Calculated properties

According to r2SCAN+rVV10, Cs4KAu3Cl2 (P4mm) has a cell volume per atom of 34 Å³/atom.

According to r²SCAN, CsCo20As6 (P-3m1) has a cell volume per atom of 14 Å³/atom.